[r2SCAN on HSE06 geometries] HZO in Pc, substitutional Si impurity at the Hf site, polar orthorhombic phase, Hf and Zr in alternate (001) planes, charge +1, spin 1/2, about C1 symmetry, nucleus: O with 1 Si at 1.62 Å, 1 Zr at 2.33 Å and 1 Hf at 2.35 Å, 2.95 Å from the atom with the most spin: e²qQ/h for ¹⁷O = -3.87 MHz, net unpaired spin inside the atomic Voronoi polyhedron = 0.016 electrons